- Nb7B4C4 (No. 71): r2SCAN meta-GGA bulk modulus 293 GPa
- ordered YMg0.75Zn0.25 (No. 123): r2SCAN meta-GGA bulk modulus 48 GPa
- Y2Se3 (No. 70): r2SCAN+rVV10 bulk modulus 46 GPa
- Gd2EuTe4 (No. 10): r2SCAN meta-GGA bulk modulus 32 GPa